{"formula": "B2 Mg2 Rh5 W1", "sg": "P4/mbm", "xc": "DFT (r2SCAN)", "σ_abs/V for a small spherical nanoparticle in water at λ = 400–700 nm [μm²/μm³]": 12, "σ_abs/V for a small spherical nanoparticle in water at λ = 700–1350 nm [μm²/μm³]": 5.6}
{"formula": "B1 La1 Rh2 Ru1", "sg": "P4/mmm", "xc": "DFT (r2SCAN)", "La-site Vzz [×10²¹ V/m²]": -2.45, "asymmetry parameter η of the La EFG tensor": 0.00, "La quadrupolar coupling magnitude [MHz]": 12.2, "highest nuclear quadrupole resonance frequency of lanthanum [MHz]": 2.62, "Ru-site Vzz [×10²¹ V/m²]": -9.52, "asymmetry parameter η of the Ru EFG tensor": 0.00}
{"formula": "Cr2 Ge3 Ti3", "sg": "P6_3/mcm", "xc": "DFT (r2SCAN)", "mean Bader charge on titanium atoms [e]": 1.11, "mean Bader charge on chromium atoms [e]": 0.53, "mean Bader charge on germanium atoms [e]": -1.46}
{"formula": "Ca4 Hg3 Sb1", "sg": "I4/mmm", "xc": "DFT (r2SCAN)", "average Bader volume of Ca [Å^3]": 15.1, "average Bader volume of Hg [Å^3]": 37.2, "average Bader volume of Sb [Å^3]": 45.4}
{"formula": "Sb2Br9", "sg": "P-3m1", "xc": "r2SCAN+rVV10", "atomic volume [Å³/atom]": 40.1}
{"formula": "F8 K1 Np1", "sg": "P4/nmm", "xc": "DFT (r2SCAN)", "2p orbital population per F atom (occupied states)": 5.3, "VBM-referenced center of mass of the occupied F 2p partial DOS [eV]": -1.60}
{"formula": "thallium(III) fluoride", "sg": "Pnma", "xc": "r2SCAN shifted to the HSE06 gap", "long-wavelength refractive index": 1.78, "electronic dielectric constant": 3.16, "refractive index at a wavelength of 589 nm": 1.82, "optical anisotropy Δn in the long-wavelength limit": 0.074, "birefringence at 589 nm": 0.073, "Abbe number Vd": 22}
{"formula": "Au4 Ga1 La2 Sn3", "sg": "P-4m2", "xc": "DFT (r2SCAN)", "mean Bader charge on lanthanum atoms [e]": 1.61, "mean Bader charge on gold atoms [e]": -1.09, "mean Bader charge on gallium atoms [e]": 0.28, "mean Bader charge on tin atoms [e]": 0.29}